Simulation summary

r2SCAN+rVV10 run on initially pristine α-MoO3(010) after substitution of 2 F for each of 7.0 O atoms per nm², in-plane supercell area: 1.29 nm2 (remark: a rebuilt layer, which a real surface needn't reach; the slab may be too thin) finished: n_bb,broken per simulation cell = 6
r2SCAN+rVV10 run on initially bare Cu(110), after adsorbing 5.6 Br per nm², 0.72 nm² cell finished: n_bb,broken per simulation cell = 0.0
r2SCAN+rVV10 run on N/Al(111) with 3.6 N atoms nm⁻² adsorbed on the originally clean surface, in-plane supercell area: 0.83 nm2 (remark: a rebuilt layer, which a real surface needn't reach) finished: n_bb,broken per simulation cell = 3
r2SCAN+rVV10 run on H/Ni(100) with 8.3 H atoms nm⁻² adsorbed on the originally clean surface, in-plane supercell area: 0.96 nm2 finished: n_bb,broken per simulation cell = 0.0
r2SCAN+rVV10 run on initially bare CoSi2(111), ending in a Si-Co-Si trilayer, after adsorbing 0.9 F per nm², in-plane supercell area: 1.10 nm2 finished: n_bb,broken per simulation cell = 0.0
r2SCAN+rVV10 run on F-containing a-Al2O3 after O → 2 F exchange at 0.9 O/nm² (rearranged structure), in-plane supercell area: 1.11 nm2 (remark: one patch of a glass that a learned potential made) finished: n_bb,broken per simulation cell = 0.0
r2SCAN+rVV10 run on hydroxylated bixbyite In2O3(111) (3.4 bridging OH nm⁻²) after exchange of 0.6 OH nm⁻² for F, in-plane supercell area: 1.78 nm2 finished: n_bb,broken per simulation cell = 0.0
r2SCAN+rVV10 run on monolayer H-terminated Si(111) (one H per top Si atom) after uptake of a further 6.9 H atoms per nm², in-plane supercell area: 1.15 nm2 (remark: a rebuilt layer, which a real surface needn't reach) finished: n_bb,broken per simulation cell = 5